Formula, Space group, System, Theory, Remark, Result
non-crystalline SiO2 carrying 4.1 OH per nm² of surface, -, "C atom (in C6H16N, which has no bond to the surface; bonded to 3 H and C; one of 3 alike) of reacted NEt3 (turned into C6H16N (with H from the slab, with no bond to the surface)), 0.69 nm⁻² coverage", PBEsol ΔSCF on r2SCAN+rVV10 geometries, "not checked against measurements; one small patch, and a learned potential made the glass; the surface is metastable, as it has a lower form; other products may be lower", core-level C 1s binding-energy shift (relative to C bonded to 3 H and C in gaseous NEt3) 0.42 eV
adsorbed TaCl5 on amorphous Al2O3 at an OH coverage of 7.2 groups per nm², -, "adsorbed without dissociation, 0.90/nm²", ωB97M-V//r2SCAN+rVV10, "not checked against measurements; one small patch, and a learned potential made the glass; the surface is metastable, as it has a lower form; a bond of the surface opens", "adsorption energy, defined as E(adsorbate/surface) − E(surface) − E(free adsorbate) -2.34 eV"
Bi adatom on free-standing 1L 1H-MoS2 with one top-face S atom exchanged for O, -, at the first-order saddle point of the penetration path, r2SCAN+rVV10, -, nearest-neighbor Bi–Mo distance 2.58 Å; E_def(sheet) 8.42 eV
GeCl4 on Ru(0001) with one hcp-hollow O per four surface Ru atoms in a (2×2) arrangement, -, "adsorbed without dissociation, 0.99/nm²", vdW-DF2, "at best metastable, as a reacted form is lower in r2SCAN+rVV10", shortest Cl(adsorbate)-Ru(surface) bond length 2.55 Å
gas-phase reaction Al(CH3CH(CH2)CH3)2(CH2CHCH2) → Al(CH3CH(CH2)CH3)2 + CH2CHCH2, -, -, RPBE//PBE0-D3(BJ), not checked against measurements, ΔH_r(T = 298 K) 228.8 kJ mol⁻¹
clean (100)-oriented TiN surface, -, "reaction [C5H7O2]* + HfCl4 → Cl* + [C5H7O2]HfCl3* at a full inhibitor layer of acetylacetone (enol) (bound by Hacac → C5H7O2* + ½ H2; 3.4 per nm²), in-plane cell area 1.78 nm²", rev-vdW-DF2//r2SCAN+rVV10, not checked against measurements; other bonds change too, ΔE_r for forming the adsorbed products from the non-interacting reactants 0.20 eV
gas-phase reaction SnH3(SiH3) → SnH3 + SiH3, -, -, ωB97M(2)//PBE0-D3(BJ), -, BDE at 298 K 281.5 kJ mol⁻¹
gas-phase reaction between RuO4 and SiH2Cl2 yielding the addition product RuO3(SiH2ClO)Cl, -, -, PW6B95-D3(BJ)//ωB97X-D3(BJ), "not checked against measurements; a species has a lower, rearranged form", ΔH_r(T = 298 K) 85.4 kJ mol⁻¹
beta-Ga2O3, -, "As_O, O site type: 3 × Ga at mean 1.87 Å, spin polarization 0 μB at q = +1 and 1 μB at q = 0, metastable minimum used for q = 0", HSE06, one charge is never the lowest (negative U); the host also self-traps holes; such energies were too low in their lab check, "vertical luminescence energy for valence-band hole capture, initial defect charge 0 1.93 eV"
Ge (Fd-3m) with Te on 1.56% of the Ge sites (6.8×10²⁰ cm⁻³), -, "periodic array of neutral dopants, at the undoped r2SCAN lattice, no spin-orbit coupling, conduction band edge taken at L", HSE06 on r2SCAN geometries, not checked against measurements, "valence-band shift ΔE_v relative to the undoped crystal, aligned at the host cores -0.114 eV; band-unfolding weight of the VBM state 97 %; fraction of the valence band edge state on tellurium 2.4 %; host-core-aligned shift of the conduction band minimum (CBM) with doping -0.163 eV; band-unfolding weight of the CBM state 93 %; Te share of the CB edge 2.7 %"
glassy InGaZnO4, -, "O atom (neighbours Ga at 1.81 Å (which has 4 O), Ga at 1.86 Å (4 O), In at 2.23 Å (6 O); 2.62 Å from the defect) at an O vacancy (charge +2; the missing O was bonded to 1 In, 1 Ga and 2 Zn; nearest metals Zn at 1.9 Å, Ga at 2.1 Å, Zn at 2.5 Å, In at 3.0 Å and Ga at 3.1 Å)", HSE06 ΔSCF on r2SCAN geometries, "not checked against measurements; a learned potential made the glass; without the cell's charged background, about 0.2 eV higher per unit of positive charge", ΔBE(O 1s) relative to the O mean in the defect-free film 0.59 eV
MoSi2, I4/mmm, "(001) surface, outer planes as cut: Mo/Si/Si/Mo at depths of 0.0/1.3/2.6/3.9 Å, axes: 3.2 × 3.2 × 7.9 Å", r2SCAN+rVV10//rev-vdW-DF2, not checked against measurements, γ_surf (at mid-range chemical potentials) 4.62 J m⁻²
gas-phase dissociative electron attachment e⁻ + AlMe2(OCH2CF3) → AlMe(OCH2CF3) + CH3⁻, -, -, B2GP-PLYP-D3(BJ)//ωB97X-D3(BJ), not checked against measurements, thermochemical threshold E_th(0 K) 3.53 eV
the reaction RhCl3* + H* → RhCl2* + HCl* on Si-terminated MnP-type RhSi(011) (axes b < a < c), -, -, r2SCAN+rVV10//rev-vdW-DF2, "the same calculation in rev-vdW-DF2 missed its lab check; the saddle is only one stage's, and another may be higher; DFT didn't follow the whole path", activation energy E_a (reference: reactants adsorbed separately) 0.89 eV
clean (110) surface of tungsten, -, "O atom (in C6H15O3Si; bonded to C and Si) of reacted Si(OEt)4 (split into C6H15O3Si (on W) and C2H5O (on W)), 0.88 nm⁻² coverage", RPBE ΔSCF on r2SCAN+rVV10 geometries, "its lab check passed, but had no case like this; other products may be lower", Fermi-referenced O 1s XPS binding energy calibrated to a single measured peak 531.86 eV
gas-phase dissociation SiMe(NC4H8)⁺ → SiMe⁺ + NC4H8, -, ligand: pyrrolidino, ωB97M-V//ωB97X-D3(BJ), not checked against measurements, fragmentation energy at 0 K 3.33 eV
the reaction SiH2SiH2* → 2 SiH2* on Si-terminated TaSi2(10-12), -, -, rev-vdW-DF2, not checked against measurements; an adsorbate has partly split, ΔE_rxn (species adsorbed separately) -0.17 eV
CH3CHCH2* → CH3CHCH* + H* on the Si-terminated CoSi2(111) surface, -, -, optB88-vdW//rev-vdW-DF2, not checked against measurements, ΔE_rxn (species adsorbed separately) -0.34 eV
an extra Zn atom in borosilicate glass with four B to 15 Si, -, "charge +1, Fermi level at mid-gap, mean over cells' lowest sites", r2SCAN+rVV10 on r2SCAN geometries, not checked against measurements; the glass is a bond-switching model, dissolution energy relative to bulk Zn 2.12 eV; solution energy relative to a free Zn atom 0.43 eV
"hydroxylated wurtzite ZnO(0001), with 5.6 bridging OH per nm², after adsorbing 3.7 HCl per nm²", -, "removal of one surface atom as ZnCl2(g), 1.08 nm² cell", HSE06//r2SCAN+rVV10, "not checked against measurements; a rebuilt layer, which a real surface needn't reach; an upper bound; the polar slab has an unscreened field", "ΔE_rem (minimum over sites found, any ligands supplied by the surface) 3.26 eV"
fluorinated bixbyite In2O3(111) with 3.4 F/nm², -, "ligand transfer F* + HI → I* + HF, which hands I to a top In atom (originally bonded to 3 O and 3 F), 1.78 nm² slab cell", r2SCAN+rVV10, not checked against measurements, "adsorption energy E_ads prior to reaction, with negative values for exothermic adsorption -0.32 eV; energy change of reaction, separated reactants to products after desorption -0.63 eV; final-state energy before desorption, relative to the separated reactants -1.75 eV; desorption energy (E_des) of the gas-phase product 1.12 eV"
unsupported (001) nanosheet comprising 6 cationic layers of m-ZrO2 (P21/c), -, "O → 2 Cl substitution, 1 per 27 Å² on each side", r2SCAN+rVV10, not checked against measurements; the k-mesh can miss a band edge, average bulk-based EA of the two surfaces 4.25 eV
the gas-phase dissociative electron attachment e⁻ + Si(O)HMe → SiHMe⁻ + O, -, -, r2SCAN-D4//ωB97X-D3(BJ), not checked against measurements, thermochemical threshold E_th(0 K) 5.67 eV
Cu on a Si site at the Σ5 (310)[001] symmetric tilt grain boundary of CaF2-type NiSi2, -, "Si substitutional site, 2.7 Å off the boundary plane, 1 solute/0.92 nm²", r2SCAN, not checked against measurements, "solute segregation energy, referenced to a substitutional site in bulk NiSi2 (negative values favour segregation) 0.65 eV"